DFT results

Calculations on trimethoxy(phenyl)silane adsorbed on amorphous Si$_3$N$_4$ with 4.3 NH$_2$ and 4.3 NH per 100 Å² of surface (1.16 nm² cell) with r2SCAN+rVV10 (remark: not checked against measurements; one patch of a glass that a learned potential made; the reference surface relaxed to a lower form; the slab has a lower form) yield an E$_{ads}$ of the molecule (negative = bound) of -0.99 eV.
Calculations on tricarbonyl(trimethylenemethane)ruthenium adsorbed on a full inhibitor layer of HCOOH (bound by HCOOH → CHO2* + ½ H2; 7.6 per nm²), less one molecule per cell, on Ru(0001) (clean surface) (1.57 nm² cell) with r2SCAN+rVV10 (remark: not checked against measurements; the inhibitors move aside, over an unknown barrier) yield an E$_{ads}$ of the molecule (negative = bound) of -0.84 eV.
With HSE06-D3(BJ)//r2SCAN+rVV10, we obtain for (cyclopentadienyl)tris(dimethylamido)hafnium adsorbed on a full inhibitor layer of 2,2,6,6-tetramethyl-3,5-heptanedione (enol) (bound by Hthd + OH* → C11H19O2* + H2O; 1.4 per nm²), less one molecule per cell, on OH-terminated amorphous SiO$_2$ (4.1 OH nm⁻²) (1.45 nm² cell) (remark: not checked against measurements; one patch of a glass that a learned potential made; the slab has a lower form) an E$_{ads}$ of the molecule (negative = bound) of -1.12 eV.
With rev-vdW-DF2//r2SCAN+rVV10, we obtain for W(CO)6 adsorbed on a full inhibitor layer of butanethiol (bound by BuSH → C4H9S* + ½ H2; 5.6 per nm²) on clean TiN (100) facet (1.78 nm² cell) (remark: not checked against measurements; its electronic state is in doubt; the reference layer relaxed to a lower form) an E$_{ads}$ of the molecule (negative = bound) of -0.26 eV.
With optB88-vdW//r2SCAN+rVV10, we obtain for (cyclopentadienyl)tris(dimethylamido)hafnium adsorbed on a full inhibitor layer of trimethylamine (bound by NMe3 → C3H8N* + ½ H2; 3.4 per nm²) on bare W(110) (1.48 nm² cell) (remark: not checked against measurements) an E$_{ads}$ of the molecule (negative = bound) of -0.87 eV.
Calculations on MoCl5 adsorbed on a full inhibitor layer of HCOOH (bound by HCOOH + OH* → CHO2* + H2O; 4.5 per nm²), less one molecule per cell, on OH-terminated amorphous Al$_2$O$_3$ (7.2 OH nm⁻²) (1.11 nm² cell) with rev-vdW-DF2//r2SCAN+rVV10 (remark: not checked against measurements; one patch of a glass that a learned potential made; the slab has a lower form) yield an E$_{ads}$ of the molecule (negative = bound) of -1.30 eV.
Calculations on tetrakis(tert-butoxo)hafnium adsorbed on a full inhibitor layer of bis(dimethylamino)dimethylsilane (bound by SiMe2(NMe2)2 + H* → SiC4H12N* + C2H7N; 1.7 per nm²), less one molecule per cell, on OH-terminated amorphous HfO$_2$ (6.7 OH nm⁻²) (1.19 nm² cell) with HSE06-D3(BJ)//r2SCAN+rVV10 (remark: not checked against measurements; crowded by its periodic images; one patch of a glass that a learned potential made) yield an E$_{ads}$ of the molecule (negative = bound) of -1.66 eV.
Calculations on bis(tert-butylimido)bis(dimethylamido)molybdenum adsorbed on a full inhibitor layer of ethanol (bound by EtOH → C2H5O* + ½ H2; 5.9 per nm²), less one molecule per cell, on Mo(110) (clean surface) (1.54 nm² cell) with optB88-vdW//r2SCAN+rVV10 (remark: not checked against measurements; the reference layer relaxed to a lower form) yield an E$_{ads}$ of the molecule (negative = bound) of -0.98 eV.